First-principles data

α-cristobalite SiO2(101) slab with single (Q3) silanols at a coverage of 4.9 nm⁻², Cl atom (in ClH2HfO2; bonded to Hf; accepting an H bond from O) of the adsorbed product of the step O-HfCl2(OH)* + H2O → O-HfCl(OH)2* + HCl (earlier: HfCl4 binds at O-H and loses Cl as HCl, then H2O replaces the grafted group's Cl with OH, releasing HCl), surface coverage 0.61 nm⁻² by r2SCAN ΔSCF on r2SCAN+rVV10 geometries (remark: not checked against measurements; the product may have lower forms) → ΔEB(Cl 2p3/2) relative to Hf-bonded Cl in HfCl4 gas -1.20 eV, initial-state component of the Cl 2p3/2 binding energy shift with respect to Cl bound to Hf in gaseous HfCl4 -0.68 eV, final-state component ΔE_final of the Cl 2p3/2 shift from Cl bonded to Hf in HfCl4 gas -0.52 eV
bare α-Al2O3 (0001) substrate, Cl atom (in Cl2HSi; bonded to Si, and to Al of the surface; one of 2 alike) of reacted SiHCl3 (split into Cl2HSi (on Al and O) and Cl (on Al)), surface coverage 0.73 nm⁻² by PBEsol ΔSCF on r2SCAN+rVV10 geometries (remark: not checked against measurements; other products may be lower) → ΔEB(Cl 2p3/2) relative to Si-bonded Cl in SiHCl3 gas -0.73 eV
bare m-HfO2(-111) surface, Cl atom (in Cl2Hf; bonded to Hf) of the adsorbed product of the step HfCl3* → HfCl2* + Cl* (earlier: HfCl4 dissociates at its bond to Cl), surface coverage 0.76 nm⁻² by PBEsol ΔSCF on r2SCAN+rVV10 geometries (remark: not checked against measurements; the product may have lower forms) → ΔEB(Cl 2p3/2) relative to Hf-bonded Cl in HfCl4 gas -2.27 eV
Mo(110)-(2×1)-O (θ = 1/2, 3-fold hollow sites), Cl atom (in Cl3Si; bonded to Si; one of 3 alike) of reacted SiCl4 (split into Cl3Si (on O) and Cl (on Mo)), surface coverage 0.89 nm⁻² by PBEsol ΔSCF on r2SCAN+rVV10 geometries (remark: not checked against measurements; other products may be lower) → Cl 2p3/2 XPS chemical shift referenced to Cl bonded to Si in the free SiCl4 molecule after addition of the adsorbate-free surface's work function -1.33 eV